{"compound": "rhombohedral ordered SrS₀.₅Te₀.₅", "space_group": "R3̄m", "method": "SCAN", "calculated E_g (direct) [eV]": 2.585}
{"compound": "wurtzite InSb", "system": "(0001)-plane biaxial strain: +0.8%", "method": "PBEsol0", "calculated E_g (direct) [eV]": 0.617, "measured": "unstrained InSb (ZnS type, F-43m): band gap 0.17 eV (298 K)"}